monoclinic VZrTe4 (P2/m)
functional: r2SCAN+rVV10
spin polarization near EF: 43.73 %
highest spin moment of any atom: 1.830 μ_B

tetragonal Al4ZnFe3 (P4/mmm)
functional: DFT (PBEsol)
remark: doubtful
spin polarization near EF: -8.89 %

tetragonal FeRuCaSi2 (I-4m2), neutral Si vacancy defect, 25-atom host supercell
functional: HSE06 hybrid DFT
spin polarization near EF: 6.15 %
cell spin magnetic moment: 10.02 μ_B
highest spin moment of any atom: 2.978 μ_B

monoclinic Zn6Cu2Mn (001) (C2/m), d_slab = 11.3 Å
functional: DFT (PBEsol)
remark: not the ground state; doubtful
spin polarization near EF: -26.58 %

MgNi2O4 (C2/m)
functional: r2SCAN+rVV10
spin polarization near EF: 99.95 %
highest spin moment of any atom: 0.918 μ_B

Co3Pt4Ni2 (C2/m)
functional: r2SCAN meta-GGA
spin polarization near EF: -64.81 %
highest spin moment of any atom: 2.155 μ_B

monoclinic CuNi (001) (C2/m), d_slab = 12.7 Å
functional: vdW-DF-cx
remark: doubtful
spin polarization near EF: -42.20 %

Pd3Cu, (0001) film, about 9 Å thick, with Mn for the outermost Cu
functional: HSE06 hybrid DFT
spin polarization near EF: -43.56 %
highest spin moment of any atom: 4.504 μ_B

CoSn, (10-10) film, about 10 Å thick, with Pb for the outermost Sn
functional: HSE06 hybrid DFT
spin polarization near EF: 4.02 %
highest spin moment of any atom: 1.603 μ_B

SrMoF6 (Fm-3m), neutral Sr vacancy, 32-atom cell
functional: DFT (PBEsol)
spin polarization near EF: 95.24 %
cell spin magnetic moment: 6 μ_B
highest spin moment of any atom: 1.241 μ_B

full-Heusler GaCo2V
functional: SCAN
remark: doubtful: the average over energy may be far from the value at the Fermi level itself, and can even change the other way
spin polarization near EF: 76.18 %

Co2Pt, (001) film, about 11 Å thick
functional: r2SCAN meta-GGA
remark: doubtful
spin polarization near EF: -69.52 %

trigonal V2W2S5Se3 (P3m1), neutral vanadium vacancy defect (next to 6 S), 36-atom host supercell
functional: rVV10
remark: doubtful
spin polarization near EF: -15.02 %
cell spin magnetic moment: 2.682 μ_B

tetragonal Ni4Co2FeMn (P4/mmm), Ag dopant on a Co site (next to 4 Mn and 8 Ni), 1/8 substitution
functional: r2SCAN meta-GGA
spin polarization near EF: -50.22 %
highest spin moment of any atom: 3.594 μ_B

ScZrCo2 (Fm-3m)
functional: HSE06 hybrid DFT
spin polarization near EF: 28.56 %

Mo3VSe8 (Pmm2), neutral Se vacancy (site 2 of 4), 24-atom cell
functional: HSE06 hybrid DFT
spin polarization near EF: -34.98 %
cell spin magnetic moment: 1.997 μ_B
highest spin moment of any atom: 1.568 μ_B